DFT results

W (110), bare, AlCl3 adsorbed on a full inhibitor layer of (dimethylamino)trimethylsilane (bound by SiMe3(NMe2) → SiC5H14N* + ½ H2; 2.0 per nm²), 1.48 nm² cell; r²SCAN+rVV10; shortest Cl–W distance between the molecule and the surface (Cl in the molecule, W in the surface): 2.57 angstrom; d_min(Al_molecule–C_inhibitor): 1.95 angstrom; vertical position of the precursor's Al atom relative to the topmost non-hydrogen atom of the unperturbed layer, positive above: -0.8 angstrom; net molecular charge in the adsorbed state (Bader partitioning): -0.06 e